Calculated properties

Formula, Case, Theory, Remark, Result
amorphous In-Ga oxide (In:Ga = 1:1), "O atom (of a hydroxyl; neighbours Ga at 1.90 Å (which has 4 O), In at 2.28 Å (6 O), In at 2.56 Å (7 O); H at 0.979 Å; 0.98 Å from the defect) at interstitial H (charge +1; as a hydroxyl; nearest metals Ga at 2.4 Å, In at 2.7 Å, Ga at 3.0 Å, Ga at 3.0 Å and In at 3.1 Å), 1 eV broadening, energy scale calibrated to ZnO's measured peak", r2SCAN with a full core hole, not checked against measurements; a learned potential made the glass, peak cross-section of the O K-edge absorption (1st of 3 peaks) 1.28 Mb; peak cross-section of the O K-edge absorption (2nd of 3 peaks) 1.11 Mb; peak cross-section of the O K-edge absorption (3rd of 3 peaks) 0.68 Mb
InGaZnO₄ quenched into the amorphous state at 270 K ps⁻¹, "O atom (neighbours Ga at 1.83 Å (which has 4 O), Zn at 2.07 Å (4 O), In at 2.19 Å (5 O), In at 2.40 Å (6 O)), sample from quench run 2, no defects, structurally rearranged to lower energy, line broadening of 1 eV, absolute energy scale set by the measured peak of ZnO", r2SCAN with a full core hole, not checked against measurements; a learned potential made the glass, peak cross-section of the O K-edge absorption (1st of 3 peaks) 1.09 Mb; peak cross-section of the O K-edge absorption (2nd of 3 peaks) 0.90 Mb; peak cross-section of the O K-edge absorption (3rd of 3 peaks) 0.37 Mb
"amorphous mixed oxide of indium, gallium and zinc in the atomic proportions 1:1:4", "O atom (neighbours Zn at 1.92 Å (which has 4 O), Zn at 1.95 Å (4 O), In at 2.15 Å (6 O); 2.3 Å from the defect) at an O vacancy (charge +2; the missing O was bonded to 2 In, 1 Ga and 1 Zn; nearest metals In at 1.9 Å, Zn at 2.0 Å, Ga at 2.4 Å, In at 2.6 Å and Zn at 3.2 Å), convolved with a 1 eV broadening function, energies calibrated on the observed peak of ZnO", r2SCAN with half a core hole, not checked against measurements; a learned potential made the glass, peak cross-section of the O K-edge absorption (1st of 2 peaks) 1.28 Mb; peak cross-section of the O K-edge absorption (2nd of 2 peaks) 0.60 Mb
"amorphous mixed oxide of indium, gallium and zinc in the atomic proportions 1:1:2", "O atom (neighbours Ga at 1.86 Å (which has 4 O), Zn at 1.93 Å (4 O), Zn at 1.98 Å (4 O), Zn at 2.27 Å (4 O); 2.73 Å from the defect) at an O vacancy (charge 0; the missing O was bonded to 1 Ga and 2 Zn; nearest metals Ga at 1.5 Å, Zn at 1.6 Å, Zn at 1.7 Å, Zn at 3.2 Å and Ga at 3.3 Å), convolved with a 1 eV broadening function, energies calibrated on the observed peak of ZnO", r2SCAN with a full core hole, not checked against measurements; a learned potential made the glass, peak cross-section of the O K-edge absorption (1st of 2 peaks) 1.20 Mb; peak cross-section of the O K-edge absorption (2nd of 2 peaks) 0.36 Mb